Calculations on Zn2MgSrGe2 (11-20) (P-3m1, #164) (10.7 Å film) with DFT-r2SCAN yield a surface energy of 0.70 J/m².
Calculations on neutral V_{Nb} (14-fold site) in Nb6CP2 (C2/m, #12) (27-atom cell, from the pure elements) with PET-OMAD-S (machine-learned potential) yield a formation energy of 3.37 eV.
Calculations on MgBaPF (101) (P4/nmm, #129) (7.8 Å film) with DFT-r2SCAN yield an electron affinity of 2.70 eV.
Calculations on neutral Sr_{Ba} (next to 3 Ba, 12 Mg and 1 Sr) in ordered Ba0.75Sr0.25Mg2 (P3m1, #156) (36-atom cell) with DFT-r2SCAN yield a density of states within about 0.4 eV of the Fermi level of 0.744 states/eV per atom.
Calculations on InWO4 (010) (Cmmm, #65) (14.1 Å film) with DFT-r2SCAN yield a density of states within about 0.2 eV of the Fermi level of 0.479 states/eV per atom.
Calculations on S substituting for Se (site 2 of 8) in V9Se8 (P1) (1 in 16) with DFT-r2SCAN yield a lattice constant a of 6.696 Å, a lattice constant b of 6.728 Å, a lattice constant c of 6.780 Å, a mean distance from the doped site to its 6 nearest neighbours of 2.402 Å and a change in volume per atom of -0.753 %.
Calculations on AlAu4Ti3 (I4/mmm, #139) with PBEsol+SOC yield a computed band gap of 0.00 eV.
With PET-OMat-S (machine-learned potential), we obtain for GaIrV (10-10) (P-62m, #189) (18.6 Å film) a surface energy of 2.10 J/m².